| Crystal | Space group | System | Functional | Remark | Result |
|---|---|---|---|---|---|
| trigonal Al2AsGaP2 | P3m1, no. 156 | - | PBEsol | - | volume 21.2 Å³ per atom |
| monoclinic Au3GeSnZn3 | Pm, no. 6 | - | PBE | doubtful: it includes the strain energy of another functional's geometry | formation energy -0.05 eV per atom |
| orthorhombic BCo | Pnma, no. 62 | -1.2% uniaxial strain along [100] | PBEsol | - | longest distance from B to its first shell of neighbours 2.120 Å; mean transverse strain 0.377 % |
| LiFe6Ge3Si | R3m | -3.6% uniaxial strain along [0001] | MACE-MPA-0 (machine-learned potential) | - | volume 12.4 Å³ per atom |